1. SrBe$_{2}$P$_{2}$ (I4/mmm, tetragonal): the study of doping limits (r2SCAN+rVV10, against HSE06's band edges) p-type doping limit relative to the valence band maximum -0.33 eV, n-type pinning energy below the CBM -0.18 eV
2. Ta$_{2}$CdC (P$\bar{3}$m1, trigonal): DFT-PBEsol theoretical density 13.29 g cm⁻³, formation energy ΔE$_{cp}$ relative to the most competing phases 49 meV/atom, D(E$_{F}$) 0.36 per eV per atom
3. Rb$_{2}$SiO$_{3}$ (Cmce, orthorhombic), He interstitial defect: DFT-r2SCAN net spin moment change of the simulation cell after inserting one helium atom 0.00 Bohr magnetons
4. NiAu$_{6}$Zn (Fm$\bar{3}$m, cubic): DFT-r2SCAN heat of formation -0.01 eV/atom
5. Li$_{2}$MgNi$_{3}$O$_{8}$ (P4$_{3}$32, cubic), (100) slab, spin polarization neglected: DFT-r2SCAN surface energy σ 1.49 J/m^2
6. Sr$_{4}$Cd$_{2}$As$_{2}$Se$_{3}$ (P$\bar{3}$m1, trigonal), (01$\bar{1}$3) slab: r2SCAN+rVV10 VBM depth below vacuum 3.92 eV
7. Li6CuAl2 (R-3m), (11-23) surface: DFT-r2SCAN vacuum work function 3.14 eV
8. 6H-BaGeO3 (P63/mmc): DFT-r2SCAN shear elastic modulus 98 GPa, elastic modulus 244 GPa